First-principles data

| formula | space group | system | functional | remark | defect formation enthalpy ΔHf [eV] |
|---|---|---|---|---|---|
| TlPdF3 | Pm-3m, No. 221 | neutral interstitial F, 40-atom supercell, elemental reference states | SevenNet-0 (machine-learned potential) | - | -0.86 |
| Sr2TaNbO6 | P4/mmm, No. 123 | neutral O monovacancy (next to 1 Nb and 1 Ta), 30-atom supercell, elemental reference states | r²SCAN | - | 6.45 |
| In4Ga3AlP8 | Cm | neutral P vacancy (next to 1 Al and 3 In), 32-atom cell, from the pure elements | r²SCAN | doubtful | 2.88 |
| ScAgTe2 | R3m, No. 160 | neutral Te monovacancy (4-fold site), 28-atom supercell, elemental reference states | r²SCAN | - | 2.55 |
| Ti10NiSnSb4 | C2, No. 5 | neutral Ti monovacancy (6-fold site), 32-atom supercell, elemental reference states | optPBE-vdW | doubtful: it includes the strain energy of another functional's geometry | 1.38 |
| MgCdZn4S6 | R3 | neutral Cd vacancy, 48-atom cell, from the pure elements | r²SCAN+rVV10 | - | 4.48 |
| Sn5SiGe6 | P1, No. 1 | neutral Ge antisite on the Sn site (next to 1 Ge, 2 Si and 1 Sn), 24-atom supercell, elemental reference states | WC | doubtful: it includes the strain energy of another functional's geometry | -0.08 |
| CuCdAlS3 | Cm, No. 8 | neutral Cd monovacancy, 36-atom supercell, elemental reference states | r²SCAN | doubtful: it includes the strain energy of another functional's geometry | 2.03 |
| Ca4Ag3Ge | R-3m, No. 166 | neutral Ge antisite on the Ca site (8-fold site), 32-atom supercell, elemental reference states | PBEsol | - | 1.15 |
| HfPt3S2Se6 | Cm, No. 8 | neutral interstitial Hf, 24-atom supercell, elemental reference states | r²SCAN+D3(BJ)-ATM | doubtful: it includes the strain energy of another functional's geometry | -1.71 |
| Ca2BiSb | R3m, No. 160 | neutral Ca monovacancy (site 2 of 2), 32-atom supercell, elemental reference states | optB88-vdW | doubtful: it includes the strain energy of another functional's geometry | 2.78 |
| Cd2HgSe3 | R3, No. 146 | neutral Cd antisite on the Hg site (site 2 of 2), 24-atom supercell, elemental reference states | MACE-MPA-0 (machine-learned potential) | - | -0.86 |
| Ba2Al3 | P-1, No. 2 | neutral Al monovacancy (site 2 of 2), 30-atom host supercell, Ba-rich regime | PET-MAD-S 1.6 (machine-learned potential) | - | 0.37 |
| Ga2Al2P3Sb | P3m1, No. 156 | neutral Sb monovacancy, 32-atom supercell, elemental reference states | LDA | doubtful: it includes the strain energy of another functional's geometry | 2.15 |
| TiMo3Se5Te3 | P1, No. 1 | neutral interstitial Se, 24-atom supercell, elemental reference states | MS-PBEl | doubtful: it includes the strain energy of another functional's geometry | 2.09 |
| Ge3Si11 | Cm, No. 8 | neutral Si monovacancy (site 3 of 11), 28-atom host supercell, Si-rich regime | LDA | doubtful: it includes the strain energy of another functional's geometry | 3.17 |